DFT results

ScRh2In (space group P4/mmm) | DFT-PBEsol | electron-phonon resistivity at 300 K: 16.4 μΩ cm
CoNiP (space group P4/nmm) | DFT-PBEsol | electron-phonon resistivity at 300 K: 29.3 μΩ cm
Ba2Tl3Sn (space group P3m1) | DFT (r2SCAN) | electron-phonon resistivity at 300 K: 139.1 μΩ cm
Zn3Pt5Mg2 (space group No. 47) | DFT (r2SCAN) | electron-phonon resistivity at 300 K: 3.7 μΩ cm
GaSr2Si3 (space group No. 156) | DFT-PBEsol | electron-phonon resistivity at 300 K: 51.8 μΩ cm
Ga2Ir3La (space group No. 191) | DFT-PBEsol | electron-phonon resistivity at 300 K: 34.3 μΩ cm
Ir2YGe2 (space group No. 139) | DFT-PBEsol | electron-phonon resistivity at 300 K: 26.4 μΩ cm
ThCaB2N2 (space group No. 38) | DFT-PBEsol | electron-phonon resistivity at 300 K: 30.5 μΩ cm